{"formula": "a-InGaO (In:Ga = 1:1)", "case": "O atom (bonded to 2 In and 1 Ga; 3.18 Å from the defect) at interstitial H (charge -1; as a hydroxyl; nearest metals In at 2.4 Å, Ga at 2.5 Å, In at 2.5 Å, In at 2.7 Å and Ga at 3.0 Å)", "xc": "LAK on r2SCAN geometries", "remark": "such values missed their lab check; a learned potential made the glass; metals trap two of the electrons, and in HSE06 such forms are almost never as stable as charge +1; includes a lasting rearrangement of the glass", "NQCC C_Q for ¹⁷O [MHz]": 4.82}
{"formula": "α-quartz silicon(IV) oxide", "case": "oxygen–carbon complex (O_i–C_Si), in the q = 0 charge state", "xc": "r²SCAN", "Bader effective charge of an individual O atom at a distance of 3.9 Å from the defect center [e]": -1.62}
{"formula": "Mo(N(CH3)2)3 adsorbed on Mo(111)", "xc": "rev-vdW-DF2", "remark": "this method missed its lab check", "E_form using solid Mo and CH4, NH3 and H2 gases as references [eV]": 1.99}
{"formula": "O-site Cl dopant in a-In2O3", "case": "mean over sites, Fermi level at the conduction band minimum, against ½Cl2 and ½O2", "xc": "HSE", "remark": "a learned potential made the glass; not checked against measurements; some sites trap no further electrons", "defect formation energy, q = +1 [eV]": 1.28}
{"formula": "SiO2/Si(110) interface", "case": "Si dangling bond (backed by three Si, a centre of the Pb family) near the interface, 0.9 Å into the Si from interface 1, total charge 0, reaction: Si• + HF → Si-F + H", "xc": "r2SCAN + harmonic transition-state theory", "remark": "one path at one site in one model; the released atom ends up bonded, not free; only H's modes are counted; no tunnelling; not checked against measurements", "forward H/D kinetic isotope effect at 125 °C": 6.5, "forward H/D kinetic isotope effect at 400 °C": 2.9, "factor by which the reverse reaction is faster with hydrogen than with deuterium at 125 °C": 2.2, "factor by which the reverse reaction is faster with hydrogen than with deuterium at 400 °C": 1.7}
{"formula": "gas-phase fragmentation of YO(OH)⁺ to O⁺ and neutral Y(OH)", "xc": "ωB97M-V//ωB97X-D3(BJ)", "remark": "not checked against measurements", "D(0 K) [eV]": 11.81}
{"formula": "wurtzite-type GaN substituted with calcium on 6.25% of the cation sites and compensating nitrogen vacancies on 2.08% of the nitrogen sites", "case": "zero stress, one Ga45Ca3N47 special quasirandom structure (SQS), single-domain", "xc": "r2SCAN+rVV10", "remark": "not checked against measurements", "elastic stiffness C11 [GPa]": 308, "elastic stiffness C12 [GPa]": 120, "elastic stiffness C13 [GPa]": 95, "elastic stiffness C33 [GPa]": 332, "elastic stiffness C44 [GPa]": 82}
{"formula": "aqueous reaction HF + [Si(OH)3(OAl(OH)3)]⁻ → SiF(OH)3 + [Al(OH)4]⁻", "case": "purely implicit solvation in pure water, undissociated molecules at 1 M", "xc": "LC-ωPBE-D3(BJ)/SMD//B3LYP-D4", "remark": "checked against only a few measurements; the continuum hydrates HF too weakly; continuum solvation is poor at so high a charge", "Gibbs free energy of reaction at 25 °C [kJ/mol]": -8.1}
{"formula": "gaseous AlMePh", "case": "name: methyl(phenyl)aluminium", "xc": "binary-encounter-Bethe (BEB) theory on Hartree-Fock orbitals with an ωB97M-V threshold", "remark": "not checked against measurements", "8 eV total electron ionisation (EI) cross-section [Å²]": 0.308, "10 eV total electron ionisation (EI) cross-section [Å²]": 0.965, "12 eV total electron ionisation (EI) cross-section [Å²]": 2.15, "15 eV total electron ionisation (EI) cross-section [Å²]": 4.20, "20 eV total electron ionisation (EI) cross-section [Å²]": 8.30, "30 eV total electron ionisation (EI) cross-section [Å²]": 14.0}
{"formula": "amorphous indium zinc oxide (In:Zn = 1:2 in atomic ratio) with interstitial hydrogen", "case": "charge state -1, H bonded to Zn (1.64 Å) and In (1.83 Å), closest O 2.55 Å away from H", "xc": "r²SCAN", "remark": "a learned potential made the glass; this method's wavenumbers just missed their lab check", "frequency of the highest harmonic H mode [cm⁻¹]": 1698, "QTAIM charge of H [e]": -0.42}
{"formula": "Σ39 (752)[-111] symmetric tilt grain boundary in fcc Al", "xc": "PBEsol + Landauer transport", "remark": "the same calculation in r2SCAN missed its lab check", "areal resistance [fΩ m²]": 0.329, "average electron reflection coefficient [%]": 32.6, "conductance per area from the Landauer formula [×10¹⁵ S/m²]": 0.9914}
{"formula": "amorphous InGaZnO4", "case": "O atom (neighbours In at 2.12 Å (which has 4 O), Ga at 2.12 Å (6 O), In at 2.13 Å (6 O), In at 2.42 Å (6 O); 2.21 Å from the defect) at an O vacancy (charge +2; the missing O was bonded to 3 In and 1 Ga; nearest metals In at 2.1 Å, Ga at 2.3 Å, In at 2.5 Å, In at 3.0 Å and Ga at 3.3 Å)", "xc": "r²SCAN", "remark": "such values missed their lab check; a learned potential made the glass; includes a lasting rearrangement of the glass", "NQCC C_Q for ¹⁷O [MHz]": -2.98, "η (EFG)": 0.30}
{"formula": "surface dissociation step AlHI* + * → AlH* + I* on Al/Ni-terminated NiAl(110)", "xc": "rev-vdW-DF2", "aluminum-iodine distance in the activated complex (bond being broken) [Å]": 2.85, "ν_imag of the transition state (magnitude, slab frozen) [cm⁻¹]": 14, "net QTAIM charge on the adsorbate in the transition state [e]": 0.38, "zero-point energy correction to the forward activation energy [eV]": -0.01}
{"formula": "(2×1)-reconstructed Si(100) surface with one Si–OH and one Si–H per dimer, all Si–OH on the same side of the row", "case": "C atom (in C3H7O; bonded to H, O and 2 C) of reacted acetone (turned into C3H7O (with H from the slab, on Si)), surface coverage 0.85 nm⁻²", "xc": "r2SCAN on r2SCAN+rVV10 geometries", "remark": "other products may be lower", "Bader atomic charge q(C) in the electronic ground state [e]": 0.51, "final-state partial charge on C from Bader analysis, including the charge of the core hole [e]": -0.58, "Bader electrons gained by the adsorbate upon core-hole creation (overestimates the charge transfer)": 0.17}
{"formula": "the third transition state in the aqueous cleavage of the Si-N bond of Si(OH)3-NHSiH3 (a cluster model of silicon nitride) by NH2O⁻", "case": "3 further explicit waters, etchant at 1 mol/L, associative path; at this point: Si-N breaks and H transfer", "xc": "ωB97M-V/SMD//B3LYP-D4", "bond order (Wiberg) of the Si–N linkage to the departing fragment": 0.31, "partial charge on the central Si from IAO population analysis [e]": 1.83, "leaving N atom charge (IAO) [e]": -0.95}
{"formula": "oxygen vacancy with incorporated nitrogen near the interface between amorphous Al2O3 and the amorphous InGaZnO4 beneath it", "case": "at a depth of 0.4 Å in amorphous Al2O3 from interface 2", "xc": "r²SCAN", "remark": "one site in one model; includes a wider rearrangement of the stack; the same calculation in HSE06 missed its lab check", "ε(+2/-1) − E_VBM, a-InGaZnO4 [eV]": 1.02}
{"formula": "otherwise H-covered 4H-SiC(11-20)", "case": "reaction SiH3Cl(g) → SiH3* + Cl* (dissociative adsorption; SiH3 goes to the C atom and Cl to the Si atom) at two bonded surface atoms (bare Si and bare C), 1.07 nm² cell", "xc": "ωB97M-V//r2SCAN+rVV10", "remark": "not checked against measurements", "energy of adsorption before reaction, with negative values for bound states [eV]": -0.72, "E_rxn (product vs. separated reactants) [eV]": -2.86}
{"formula": "Ir(PF3)⁻ formation by electron attachment to gas-phase IrH(PF3) with loss of a neutral hydrogen atom", "xc": "B2GP-PLYP-D3(BJ)//ωB97X-D3(BJ)", "remark": "not checked against measurements; a ground state's spin is unsure", "0 K thermochemical limit for the reaction [eV]": 1.27}
{"formula": "an interstitial N2 molecule in amorphous In-Ga-Zn oxide (In:Ga:Zn = 1:2:1)", "case": "at a site beside a void where it rests at charge 0 as an N2 molecule, with N bonded to no metal, and N bonded to no metal, Fermi level at the conduction band minimum, against N2 gas", "xc": "HSE06 (relaxed in HSE06)", "remark": "a learned potential made the glass; not checked against measurements; without dispersion; one site in one model", "defect formation energy, q = 0 [eV]": 1.06}
{"formula": "gas-phase dissociative electron attachment e⁻ + MoO2(NEtMe) → MoO(NEtMe)⁻ + O", "xc": "B2GP-PLYP-D3(BJ)//ωB97X-D3(BJ)", "remark": "not checked against measurements; spin-contaminated", "0 K thermochemical limit for the reaction [eV]": 6.14}
{"formula": "wurtzite AlN co-doped with Zn (8.33% of cation sites) and V (4.17% of cation sites)", "case": "unstressed, disorder represented by a single Al42Zn4V2N48 quasirandom cell", "xc": "r2SCAN+rVV10", "remark": "the same calculation in HSE06 missed its lab check", "calculated VBM–CBM gap (counting any defect levels) [eV]": 1.73}
{"formula": "WCl6 + Al(CH3)3 → W(CH3)Cl5 + Al(CH3)2Cl (gas-phase ligand exchange)", "xc": "ωB97M-V//ωB97X-D3(BJ)", "remark": "not checked against measurements", "H(TS) − H(separated reactants) at 298 K on the singlet (S = 0) surface [kJ/mol]": 55.7}
{"formula": "free-standing rutile (P42/mnm) TiO2(001) slab with 10 cation layers", "case": "(2×2) surface cell of 84 Å², 2 H2O adsorbed per side", "xc": "one-shot HSE06 on r2SCAN+rVV10 orbitals and geometries", "remark": "not checked against measurements; these methods wrongly put other TiO2 phases below rutile", "energy with respect to bulk rutile (P42/mnm) and gas-phase H2O at 0 K [meV per cation]": 212.0}
{"formula": "Ce-doped polar orthorhombic HfO2 (Pca2₁) with Ce on 6.25% of cation sites", "case": "film orientation (111), biaxial strain -3%, one Hf30Ce2O64 SQS, switching path: uniform, via tetragonal", "xc": "r2SCAN+rVV10", "remark": "this method missed its lab check; real films switch at far lower fields", "intrinsic switching field from the maximum slope of the energy path, forward [MV/cm]": 11.5, "backward intrinsic coercive field (maximum-slope estimate from the switching path) [MV/cm]": 10.5}